| Crystal | Symmetry | System | Theory | Remark | Result |
|---|---|---|---|---|---|
| Tl2LiInCl6 | P-3m1 | -2% uniaxial strain along [0001] | PET-OMat-S (machine-learned potential) | - | elastic strain energy 1.127 meV/atom; uniaxial normal stress (compression negative) -0.628 GPa |
| WSeTe | - | nanosheet, +1% in-plane biaxial strain | PET-OMat-S (machine-learned potential) | - | elastic strain energy 2.614 meV/atom; mean in-plane 2D stress (positive = tensile) 1.200 N/m |
| orthorhombic Mn₂CoNi | #47 | biaxially strained by +2.25% in the (100) plane | MEAM (force field) | - | elastic strain energy 9.829 meV/atom; mean in-plane normal stress in the tension-positive convention 5.931 GPa |
| tetragonal Hf₂ZrNbO₈ | #115 | -0.75% uniaxial strain parallel to [110] | r²SCAN | - | elastic strain energy 0.858 meV/atom; uniaxial normal stress (compression negative) -3.164 GPa |
| rhombohedral ordered Mg₀.₅Cd₀.₅S | #160 | biaxially strained by +2% in the (0001) plane | PET-OMat-S (machine-learned potential) | - | elastic strain energy 5.916 meV/atom; mean in-plane normal stress in the tension-positive convention 1.859 GPa |
| orthorhombic TiVSi₄ | #38 | biaxially strained by +1.2% in the (001) plane | PET-MAD-S 1.6 (machine-learned potential) | - | elastic strain energy 4.359 meV/atom; mean in-plane normal stress in the tension-positive convention 4.309 GPa |
| hexagonal zirconium silicate | #186 | biaxially strained by +1% in the (0001) plane | rigid-ion Morse (force field) | - | elastic strain energy 1.968 meV/atom; mean in-plane normal stress in the tension-positive convention 1.306 GPa |
| trigonal lanthanum lutetium oxide | #156 | biaxially strained by +3% in the (0001) plane | GGA-PBEsol | - | elastic strain energy 18.79 meV/atom; mean in-plane normal stress in the tension-positive convention 6.879 GPa |
| rutile titanium dioxide | - | -1% uniaxial strain parallel to [100] | GFN1-xTB (tight binding) | - | elastic strain energy 0.400 meV/atom; uniaxial normal stress (compression negative) -1.347 GPa |
| orthorhombic barium titanate | #38 | under biaxial strain of -2.4% in the (001) plane, other dimensions fixed | rigid-ion Morse (force field) | doubtful | elastic strain energy 19.75 meV/atom; mean in-plane normal stress in the tension-positive convention -10.90 GPa |
| perovskite cesium cadmium fluoride | - | +3.6% [001]/[110] shear strain | SevenNet-0 (machine-learned potential) | - | elastic strain energy 1.550 meV/atom; shear stress σs 0.724 GPa |
| zinc-blende hafnium carbide | #216 | +1.2% uniaxial strain parallel to [111] | SevenNet-l3i5+D3(BJ) (machine-learned potential) | - | elastic strain energy 1.048 meV/atom; uniaxial normal stress (compression negative) 1.796 GPa |
| Hf3ZrSe8 | - | sheet, +0.75% biaxial strain in its plane | CHGNet 0.3.0 (machine-learned potential) | - | elastic strain energy 0.563 meV/atom; mean in-plane 2D stress (positive = tensile) 0.234 N/m |
| trigonal Cu₄InGa₃O₈ | #164 | biaxially strained by +3% in the (0001) plane | GGA-PBE | - | elastic strain energy 13.55 meV/atom; mean in-plane normal stress in the tension-positive convention 5.954 GPa |
| WSTe | R3m | +0.75% shear strain between [0001] and [1-100] | PET-OMAD-S+D3(BJ) (machine-learned potential) | - | elastic strain energy 0.192 meV/atom; shear stress σs 0.412 GPa |
| cubic ordered Ge₂.₅Si₀.₅N₄ | #216 | under biaxial strain of -3% in the (001) plane, other dimensions fixed | GGA-PBEsol | doubtful | elastic strain energy 34.52 meV/atom |
| RbCl | Pm-3m | +2.4% biaxial strain in the (110) plane | RPBE | - | elastic strain energy 2.752 meV/atom; mean in-plane normal stress in the tension-positive convention 0.383 GPa |
| monoclinic Co₃Ni₂Si₁₀ | #12 | -3% uniaxial strain parallel to [010] | MACE-MPA-0 (machine-learned potential) | - | elastic strain energy 6.926 meV/atom; uniaxial normal stress (compression negative) -5.363 GPa |
| tetragonal molybdenum monoboride | #141 | biaxially strained by -1.6% in the (001) plane | PET-OMAD-S (machine-learned potential) | - | elastic strain energy 8.695 meV/atom; mean in-plane normal stress in the tension-positive convention -8.767 GPa |
| α-quartz silica | - | +1% uniaxial strain parallel to [0001] | BKS (force field) | - | elastic strain energy 0.404 meV/atom; uniaxial normal stress (compression negative) 1.006 GPa |
| Sn4SSe2Te | Pmm2 | -2% biaxial strain in the (001) plane | LDA | - | elastic strain energy 7.808 meV/atom; mean in-plane normal stress in the tension-positive convention -2.389 GPa |
| monoclinic ScB₇N₈ | #8 | +3% uniaxial strain parallel to [010] | SevenNet-0+D3(BJ) (machine-learned potential) | - | elastic strain energy 14.09 meV/atom; uniaxial normal stress (compression negative) 16.03 GPa |
| orthorhombic W₂MoSi₆ | #21 | biaxially strained by -1% in the (001) plane | GGA-PBEsol | - | elastic strain energy 3.867 meV/atom; mean in-plane normal stress in the tension-positive convention -4.671 GPa |
| L12 Pd₃Fe | - | biaxially strained by -1.2% in the (001) plane | PET-OMat-S (machine-learned potential) | - | elastic strain energy 2.371 meV/atom; mean in-plane normal stress in the tension-positive convention -2.174 GPa |
| orthorhombic tantalum pentoxide | #65 | biaxially strained by -2.4% in the (001) plane | LDA | - | elastic strain energy 33.28 meV/atom; mean in-plane normal stress in the tension-positive convention -17.61 GPa |
| ZnS | P3m1 | -2.4% biaxial strain in the (0001) plane | Stillinger-Weber (force field) | - | elastic strain energy 10.05 meV/atom; mean in-plane normal stress in the tension-positive convention -4.058 GPa |
| hexagonal ordered W₀.₅Mo₀.₅Te₂ | #187 | biaxially strained by -1.5% in the (0001) plane | rev-vdW-DF2 | - | elastic strain energy 5.866 meV/atom; mean in-plane normal stress in the tension-positive convention -2.369 GPa |
| galena (lead sulfide) | - | +3% uniaxial strain parallel to [110] | PET-OMAD-S (machine-learned potential) | - | elastic strain energy 3.129 meV/atom; uniaxial normal stress (compression negative) 1.328 GPa |
| monoclinic In₄Al₄As₇Sb | #6 | under biaxial strain of +1% in the (001) plane, other dimensions fixed | MACE-MPA-0 (machine-learned potential) | - | elastic strain energy 2.076 meV/atom; mean in-plane normal stress in the tension-positive convention 1.206 GPa |
| orthorhombic ordered W₀.₂₅Mo₀.₇₅S₂ | #44 | under biaxial strain of -1.5% in the (010) plane, other dimensions fixed | PBE+D3(BJ) | - | elastic strain energy 7.743 meV/atom; mean in-plane normal stress in the tension-positive convention -4.633 GPa |
| Na2SO | P31m | +2% biaxial strain in the (0001) plane, other dimensions held | MACE-MPA-0 (machine-learned potential) | - | elastic strain energy 3.610 meV/atom; mean in-plane normal stress in the tension-positive convention 1.530 GPa |
| bismuth telluride | - | nanosheet, +2% in-plane biaxial strain | GGA-PBEsol | - | elastic strain energy 5.036 meV/atom; mean in-plane 2D stress (positive = tensile) 1.323 N/m |